r2SCAN ΔSCF on HSE06 geometries predicts that a Si atom (bonded to 1 H at 1.46 Å, 2 O at 1.61 to 1.66 Å and 1 N at 1.73 Å; bonded to the added H; 1.8 Å into the amorphous SiO2 from the interface at the Si face (0001) of 4H-SiC) at an O vacancy with added 2 H (charge +2; 1.3 Å into the amorphous SiO2 from the interface at the Si face (0001) of 4H-SiC) in a stack of SiO2 (nitrided) on SiC (4H polytype, polar planes) (remark: atoms' shifts narrowly missed their lab check; one small model of the interface; the frozen core made Si's shifts 12% too large in test molecules) has a change in the same atom's Si 2p binding energy on introducing the defect of 0.03 eV.
PBEsol ΔSCF on HSE06 geometries predicts that a Si atom (bonded to 1 B at 2.07 Å and 3 Si at 2.36 to 2.40 Å; bonded to the added B; 0.8 Å into the Si from the interface) at a Si dangling bond (backed by two O and one Si) with B in place of the Si (charge 0; 1.0 Å into the amorphous SiO2 from the interface) in a stack of Si(110) with an overlayer of SiO2 (remark: atoms' shifts narrowly missed their lab check; one small model of the interface; the frozen core made Si's shifts 12% too large in test molecules) has a change in the same atom's Si 2p binding energy on introducing the defect of 0.06 eV, an initial-state part of the defect-induced Si 2p BE shift (same atom, with vs. without the defect) of 0.02 eV and a final-state component of the Si 2p CLS vs. the same atom in the defect-free cell of 0.04 eV.